DFT results

Task: estimate the LDA result for a platinum atom occupying an iron lattice site in Fe₃Sn (P6₃/mmc, hexagonal) (1 in 18).
Answer: DOS near E_F (about ±0.4 eV) 0.970 states/eV per atom, spin polarisation in the vicinity of the Fermi level -36.22 %, net spin magnetization integrated over the cell 36.14 μB and maximum site-projected spin moment 2.148 μB